Formula & Theory & Remark & ΔE$_c$ (NaSbO3 relative to PbGe0.75Ti0.25O3) [eV] \\
\hline
PbGe$_{0.75}$Ti$_{0.25}$O$_3$/NaSbO$_3$ heterojunction, strained to LaAl$_{0.5}$Ga$_{0.5}$O$_3$ (001) & a dielectric-dependent hybrid with spin–orbit coupling & this method failed a lab check: barrier for electrons & -0.878 \\